H₆LiNa₂Rh (space group Fm-3m), (1 1 0)-oriented surface, 10.2 Å thick
functional: LAK
electron affinity: 2.43 eV

Zn2SnSiAs4 (space group I-42m), (100) surface, 14.2 Å film
functional: HISS
electron affinity: 4.75 eV

BaZrNb2O8 (space group P-3m1), (10-10) surface, 5.1 Å film
functional: SCAN
electron affinity: 4.83 eV

IO₆PtRb (space group P312), (11-20)-oriented surface, 7.8 Å thick
functional: r2SCAN
electron affinity: 5.20 eV

MgSnAt4 (space group C2/m), sheet, 2 layers
functional: r²SCAN+D3(BJ)
electron affinity: 3.35 eV

As₄GaIn₄Sb (space group I-4m2), (1 0 0)-oriented surface, 6.5 Å thick
functional: HSE06
electron affinity: 4.38 eV

Cl₂KTl (space group R3m), (11-20)-oriented surface, 6.5 Å thick
functional: r²SCAN+SOC
electron affinity: 2.01 eV

CSi₆Sn₃ (space group Imm2), (0 1 0)-oriented surface, 3.9 Å thick
functional: optB88-vdW
electron affinity: 4.69 eV

In₂S₂Se (space group C2/c), (0 0 1)-oriented surface, 8.9 Å thick
functional: HSE06
electron affinity: 4.44 eV

Cu₂O₄ScY (space group P-3m1), (11-20)-oriented surface, 8.4 Å thick
functional: optPBE-vdW
electron affinity: 2.31 eV

Br₂FKSn (space group P2₁/m), isolated sheet, 1 monolayer
functional: HSE06+D3
electron affinity: 2.46 eV

AsAuKRb (space group Ama2), (1 1 0)-oriented surface, 4.9 Å thick
functional: r2SCAN
electron affinity: 2.05 eV

Ba₅S₆Sn (space group C2/m), (0 1 0)-oriented surface, 13.3 Å thick
functional: r²SCAN+SOC
electron affinity: 0.98 eV

cesium tetrabromogallate (space group Pnma), (1 0 0)-oriented surface, 6.1 Å thick
functional: HSE12
electron affinity: 2.45 eV

cubic rubidium hexaiodopalladate, (1 1 1)-oriented surface, 6.4 Å thick
functional: PBEsol
electron affinity: 5.07 eV

AgCl₆CsSn (space group P312), (11-20)-oriented surface, 10.2 Å thick
functional: HSEsol
electron affinity: 4.64 eV

strontium stannate (space group Cmcm), (1 1 0)-oriented surface, 6.1 Å thick
functional: AM05
electron affinity: 3.18 eV

As₂BGa₂Sb (space group Imm2), (1 0 0)-oriented surface, 9.7 Å thick
functional: HSE06
electron affinity: 4.06 eV

CsSe₃Te (space group P2₁/c), (0 0 1)-oriented surface, 19.6 Å thick
functional: HSE06
electron affinity: 2.83 eV

silicon phosphide, aluminum atom occupying a silicon lattice site in a sheet, on 1 of 32 sublattice sites
functional: r2SCAN
remark: doubtful
electron affinity: 5.83 eV

silver indium sulfide (space group Pna2₁), (1 0 0)-oriented surface, 10.5 Å thick
functional: r2SCAN
electron affinity: 4.71 eV

Hf₂PtSi₂ (space group P4/mbm), (1 0 0)-oriented surface, 6.3 Å thick
functional: HSE03+SOC
remark: doubtful: this k-mesh is coarse for a metal
electron affinity: 3.69 eV

MgZrN2 (space group I41/amd), (101) surface, 16.0 Å film
functional: HSE06
electron affinity: 2.73 eV

In2TeSe (space group Cm), sheet, 1 layer
functional: HISS
remark: doubtful
electron affinity: 3.55 eV

HgTe₃Zn₂ (space group Cc), (0 1 0)-oriented surface, 6.6 Å thick
functional: HSE06
electron affinity: 3.50 eV

Bi₂I₂SSe (space group Pm), isolated sheet, 3 monolayers
functional: LDA
remark: doubtful
electron affinity: 4.82 eV

Cs₂F₄O₂W (space group C2/m), (0 1 0)-oriented surface, 9.2 Å thick
functional: r²SCAN+rVV10
electron affinity: 3.22 eV

Pt₃S₄Se₄V (space group Pm), isolated sheet, 1 monolayer
functional: vdW-DF
remark: doubtful
electron affinity: 5.14 eV

AuCs₃Ge₄ (space group Pmmn), (1 0 0)-oriented surface, 17.8 Å thick
functional: HSE06
electron affinity: 1.94 eV

AgInSe2 (space group Pna21), (100) surface, 3.7 Å film
functional: r²SCAN+rVV10
electron affinity: 3.67 eV

ZnBi2O6 (space group P-31m), (10-10) surface, 9.5 Å film
functional: PBEsol
electron affinity: 6.56 eV

Al₂N₄ScY (space group R3m), (11-20)-oriented surface, 6.2 Å thick
functional: HSE06
electron affinity: 1.86 eV